When rhombohedral ordered GaP0.4As0.6 (R3m) (-1.5% (0001) biaxial strain) is calculated with GGA-PBEsol, the (0001) out-of-plane strain is 0.702 %.
We ran r²SCAN on ilmenite-type manganese metastannate (-2.25% (0001) biaxial strain) and found that its (0001) out-of-plane strain is 2.338 %.